Calculated properties

vacuum-separated HfO₂ (100) slab containing 4 cation planes and constructed from the tetragonal structure (space group P42/nmc), hkl relative to a 3.6 Å × 3.6 Å × 5.2 Å cell, unpassivated | PBEsol in Quantum ESPRESSO on r2SCAN+rVV10 geometries (remark: not checked against measurements; the film left that phase as it relaxed, and what it became depends on the search) | slab energy in excess of the bulk crystal divided by the total area of both surfaces 1.169 J/m^2
GeH₄/a-SiO₂ with 4.1 surface Si-CH₃ groups per nm², molecular adsorbate, areal density 0.69 nm⁻² | RPBE-D3//r2SCAN+rVV10 (remark: not checked against measurements; one small patch, and a learned potential made the glass) | adsorption energy, negative when adsorption is favourable -0.32 eV
beta-Si₃N₄, point defect Feᵢ, charge 0, spin 1, about S6 symmetry, nucleus: N with 3 Si at 1.73 Å, 4.44 Å from the atom with the most spin, mean of 6 alike | HSE06 | ¹⁴N A-tensor eigenvalue of smallest magnitude -0.43 MHz | intermediate-magnitude principal value of the ¹⁴N hyperfine tensor -0.59 MHz | principal ¹⁴N hyperfine coupling constant of largest magnitude -0.61 MHz | core spin-polarisation contribution to the ¹⁴N Fermi contact term 0.00 MHz
hexagonal SiC (space group P6₃mc), phosphorus occupying the carbon site at a fault with the (4,1) stacking sequence on the (0001) plane, 4H polytype, Zhdanov symbol read towards the Si-terminated face, charge state q = +1 | r2SCAN (VASP) (remark: not checked against measurements; uncertain by about 0.005 eV from the potential step across the fault) | energy change on moving the guest from a bulk cubic site on its lower-energy side of the polar fault to the site nearest the fault plane (negative if bound) 0.098 eV | energy change on moving the guest from a bulk cubic site on its lower-energy side of the polar fault to the lowest-energy site near the fault (negative if bound) 0.005 eV
the gas-phase protolysis WO2Cl2 + CH3OH → WO2(CH3O)Cl + HCl | ωB97X-D3(BJ) | W–Cl interatomic distance for the bond that reacts in the first reactant 2.25 Å | MBO of the reacting W–Cl bond in reactant 1 1.09 | W Hirshfeld charge (first reactant) 0.78 e | length of the reacting H–O bond in the second reactant 0.96 Å | MBO(H–O) for the reacting bond in the second reactant 0.98
the reaction SiFI2* → SiI2* + F* on Si-terminated NbSi2(10-12) | r2SCAN+rVV10//rev-vdW-DF2 (remark: not checked against measurements; the surface itself rearranges) | reaction energy E_rxn, non-interacting separate adsorbates -0.17 eV
amorphous In-Ga-Zn oxide (In:Ga:Zn = 3:2:1), In atom (with a share of the trapped electrons; neighbours O at 2.09, 2.12, 2.15 and 2.50 Å; nearest metal In at 2.92 Å; 3.59 Å from the defect) at interstitial H (charge -1; as a hydroxyl; nearest metals Ga at 2.4 Å, In at 2.8 Å, In at 2.9 Å, In at 3.1 Å and Ga at 3.1 Å) | r2SCAN (remark: such values missed their lab check, which had only other elements; a learned potential made the glass; metals trap two of the electrons, and in HSE06 such forms are almost never as stable as charge +1; includes a lasting rearrangement of the glass) | ¹¹⁵In quadrupolar coupling constant C_Q 176 MHz | quadrupolar asymmetry parameter η_Q 0.56
Al₂SiO₅ glass, reaction Si-O + HF → Si-F + H-O of one molecule with one Si-O bond, lowest value found among bonds of this type | r2SCAN+rVV10 (remark: this method missed its lab check on reaction energies; a learned potential made the glass; the search is unsure in glasses with a metal) | overall reaction energy from the free gas molecule and guest-free glass to the product (negative if downhill) -1.21 eV
Si(OH)₃-N(SiH₃)₂ + NH₄⁺/HF₂⁻ reaction in water (Si–N cleavage, silicon nitride cluster model), explicit solvation by 3 extra waters, 1 molar etchant in preassociated form, associative channel | ωB97M-V/C-PCM//B3LYP-D4 (remark: this method missed its lab check) | ΔG_PC relative to isolated reactants (T = 25 °C) -15.1 kJ/mol
clean Ru(0001) vs. amorphous HfO₂ with 6.7 OH/nm², initial uptake of bis(ethylcyclopentadienyl)ruthenium after the inhibitor trimethoxy(propyl)silane (100 Pa; a layer with a one-molecule gap in each cell wherever it stays), precursor supplied at 10 Pa | transition-state theory on r2SCAN+rVV10 (no better than guessing on published processes) (remark: this method missed its lab check on sticking probabilities; first steps on ideal surfaces, not a film's selectivity; one patch of a glass that a learned potential made; this approach missed its lab check on selectivity) | base-10 logarithm of the uptake rate on Ru(0001) relative to HfO₂ at 150 °C 37.6
non-crystalline InGaZnO₄ formed by cooling at 3 kelvin per picosecond, O atom (bonded to 2 In and 2 Ga; 3.04 Å from the defect) at interstitial H (charge -1; as a hydroxyl; nearest metals Ga at 2.4 Å, Ga at 2.4 Å, In at 2.6 Å, In at 2.7 Å and In at 2.9 Å) | HSE06 on r2SCAN geometries (remark: such values missed their lab check; a learned potential made the glass; metals trap two of the electrons, and in HSE06 such forms are almost never as stable as charge +1) | NQCC C_Q for ¹⁷O 2.15 MHz
ZrO₂ in the tetragonal P42/nmc structure with Ca replacing 3.12% of the cations, charge-balanced by vacancies on 1.56% of the O sites, lattice-matched to the polar phase's (111) plane under -2% biaxial strain, own minimum-energy orientation, cation disorder from a single Zr₃₁CaO₆₃ SQS | r2SCAN (remark: the same calculation in r2SCAN+rVV10 missed its lab check; the tetragonal cell is distorted, and is tetragonal only on average; functionals disagree widely) | average low-frequency dielectric constant at constant strain 21.7 | static κ normal to the film at fixed strain, fourfold axis about 55° off the film normal 17.7 | ε_min^S (static, smallest principal value) 16.2 | intermediate principal static κ at fixed strain 18.6 | highest principal component of the static clamped-strain permittivity 30.4
cubic YPb₃ (space group Pm3̄m), r²SCAN geometry | r2SCAN + SOC + Boltzmann transport with a constant mean free path (remark: the same calculation in r2SCAN missed its lab check) | ordinary Hall effect (OHE) coefficient at 295 K (weak field, negative for electrons) 7.95 ×10⁻¹⁰ m³/C
adatom of S on free-standing monolayer MoS2 (2H) under 2% biaxial compression | rev-vdW-DF2 (remark: not checked against measurements) | binding energy of the free neutral atom to the sheet (positive if bound) 2.10 eV
amorphous Ga-Zn-O with Ga:Zn = 5:1, Ga atom (with a share of the trapped electrons; neighbours O at 1.87, 1.90 and 1.92 Å; nearest metal Ga at 2.47 Å; 3.35 Å from the defect) at interstitial H (charge -1; as a hydroxyl; nearest metals Ga at 2.4 Å, Ga at 2.4 Å, Zn at 2.9 Å, Ga at 2.9 Å and Ga at 3.3 Å) | r2SCAN (remark: such values missed their lab check; a learned potential made the glass; metals trap two of the electrons, and in HSE06 such forms are almost never as stable as charge +1) | ⁷¹Ga quadrupole coupling constant (C_Q) 27.5 MHz | quadrupolar asymmetry parameter η_Q 0.36
polar orthorhombic (Pca21) HfO2 with Sc on 6.25% of the cation sites and compensating vacancies on 1.56% of the O sites, (001) film at -1% biaxial strain, one quasi-random Hf30Sc2O63 cell, single domain, axis 1 the long one and 3 along the polarization as counted from fluorite | LDA (remark: not checked against measurements) | stiffness matrix element C44 90 GPa | stiffness matrix element C55 99 GPa | stiffness matrix element C66 139 GPa
wurtzite AlN with Lu on 8.33% of the cation sites, (0001) film at +3% biaxial strain, one quasi-random Al44Lu4N48 cell | r2SCAN (remark: the same calculation in r2SCAN+rVV10 missed its lab check) | optical dielectric constant normal to the c-axis 4.48 | ε_∞,∥ 4.63
isolated system of one neutral selenium atom and one neutral tellurium atom, for the lowest state found, signed by the polarity of the tellurium end | scalar-relativistic r2SCAN | dipole at 2.2 Å internuclear separation 0.79 D
non-crystalline In–Ga–Zn oxide with [In]:[Ga]:[Zn] = 4:2:3, O atom (neighbours Zn at 1.93 Å (which has 4 O), Zn at 1.99 Å (4 O), Zn at 2.00 Å (4 O), In at 2.14 Å (5 O); 2.71 Å from the defect) at interstitial H (charge -1; as H on metal; nearest metals Zn at 1.8 Å, In at 1.9 Å, Zn at 3.0 Å, Zn at 3.1 Å and In at 3.2 Å) | r2SCAN (remark: such values missed their lab check; a learned potential made the glass; usually not the lowest form at this charge) | NQCC C_Q for ¹⁷O 1.70 MHz | quadrupolar asymmetry parameter η_Q 0.65
aqueous etch step in which H2O, aided by ethylenediamine (en), breaks the Si-O bond of the SiO₂ model cluster Si(OH)₂F-OSiH₃, explicit solvation by 3 further H2O, 1 mol dm⁻³ etchant, by an associative mechanism | ωB97M-V/C-PCM//B3LYP-D4 (remark: this method missed its lab check) | ΔG‡(25 °C, largest rise from reactants or any earlier minimum) 39.4 kJ/mol | log10 k (Eyring, per bond, k in s⁻¹, 25 °C, 1 M etchant) 5.9
reaction NiI* → Ni* + I* on Ni-terminated δ-Ni2Si(100) (axes b < a < c) | r2SCAN+rVV10//rev-vdW-DF2 (remark: the same calculation in rev-vdW-DF2 missed its lab check; no saddle was found on the path) | forward barrier on the proposed reaction coordinate, measured from the adsorbed reactant 0.74 eV
clean Mo(110), reaction MoOCl4 → MoOCl4* (between the inhibitors) at a full inhibitor layer of butanethiol (bound by BuSH → C4H9S* + ½ H2; 5.9 per nm²), A = 1.54 nm² per cell | optB88-vdW//r2SCAN+rVV10 (remark: not checked against measurements; the inhibitors move aside, over an unknown barrier) | energy change of reaction from isolated reactants to adsorbed products -1.54 eV
aqueous half-reaction [IrCl5(H2O)]⁻ + e⁻ ⇌ [IrCl5(H2O)]²⁻ | PBE0-D3(BJ)/SMD//B3LYP-D4 with 12 explicit outer waters (remark: the method's mean absolute error on like measurements is 0.19 V) | E⁰ vs. standard hydrogen electrode 1.12 V
Si-C bond breaking in the Si(CH₂SiH₃)(OH)₂-CH₂SiH₃ model cluster for SiC or SiCO (etchant: HF, solvent: water), with 3 extra water molecules treated explicitly, 1 mol L⁻¹ etchant, via a dissociative pathway | ωB97M-V/SMD//B3LYP-D4 (remark: this method missed its lab check; no saddle was found, so a constrained structure stands in for it) | electronic energy of the third transition state relative to the separated reactants (Si-F forms and 3 H transfers) 80.6 kJ/mol